With rev-vdW-DF2, we obtain for adsorbed SiCl$_2$I$_2$ on the silicon-terminated (210) surface of TiSi (indexed with b < c < a) (remark: this method missed its lab check; an adsorbate has partly split; some starts fell apart, so it may be short-lived) an energy of adsorption (negative = exothermic) of -2.09 eV and a formation energy relative to HCl(g), SiH$_4$(g), HI(g) and H$_2$(g) of -4.96 eV. With r²SCAN+rVV10, we obtain for OH/θ-TaN(0001) with a full monolayer of NH on the next-layer N positions (coverage 1.12 per nm², intact) (remark: not checked against measurements; an idealized termination; at best metastable, as a reacted form is lower in r2SCAN+rVV10; a bond of the surface opens) an adsorption energy, defined as E(adsorbate/surface) − E(surface) − E(free adsorbate) of -2.09 eV.